DFT results

Crystal & Symmetry & Case & Theory & Remark & Principal ²⁷Al hyperfine coupling of smallest magnitude [MHz] & Principal ²⁷Al hyperfine coupling of second-largest magnitude [MHz] & Largest-magnitude principal value of the ²⁷Al hyperfine tensor [MHz] \\
\hline
AlN & - & (B$_{\mathrm{Al}}$ + Ca$_{\mathrm{Al}}$) complex, charge 0, spin 1/2, about Cs symmetry, nucleus: Al with 4 N at 1.87 to 1.92 Å, 1.92 Å from the atom with the most spin & HSE06 hybrid DFT & the isotropic part lacks core polarization & -22.4 & -25.4 & -26.0 \\
alpha-Al$_2$O$_3$ & R$\bar{3}$c & (Ge$_{\mathrm{Al}}$ + Si$_{\mathrm{Al}}$) complex, charge +1, spin 1/2, about C1 symmetry, nucleus: Al with 6 O at 1.84 to 2.00 Å, 3.43 Å from the atom with the most spin & HSE06 hybrid DFT & this charge is never the stable one; the isotropic part lacks core polarization & 6.12 & 6.39 & 9.13 \\